Computed values

| Crystal | Space group | Theory | Effective mass of electrons along the crystallographic a axis [mₑ] | Effective electron mass in the c direction [mₑ] | Electron effective mass along the b axis [mₑ] |
|---|---|---|---|---|---|
| In2YIO8 | Cmmm | DFT-r2SCAN | 0.32 | 0.34 | 0.37 |